With DD-RSH-CAM, we obtain for a Cu interstitial defect (Cu_{i}) in α-As2Se3 a shortest Cu–Se bond length, q = +2 of 2.53 Å, a shortest Cu–Se bond length, q = +1 of 2.44 Å and a shortest Cu–As bond length, q = -1 of 2.38 Å.